Computed values

HSE predicts that the oxygen vacancy with an added hydrogen atom near the interface of Al₂O₃ deposited on In₀.₅Ga₀.₅As(110) (0.3 Å into the amorphous Al2O3 from interface 1, the upper (110) face of In0.5Ga0.5As against Al2O3) (remark: one site in one model; includes a wider rearrangement of the stack; the passivant doesn't stay bonded at the defect; its depth differs with its charge; not checked against measurements) has a H dissociation energy to an interstitial site 6.0 Å into a-Al₂O₃, EF at the In₀.₅Ga₀.₅As VBM (positive if bound) of 0.92 eV, a H dissociation energy to an interstitial site 6.0 Å into a-Al₂O₃, midgap EF of In₀.₅Ga₀.₅As (positive if bound) of 0.40 eV and an energy gained by binding H, relative to interstitial H 6.0 Å into a-Al₂O₃, for EF at the In₀.₅Ga₀.₅As conduction-band edge of -0.12 eV.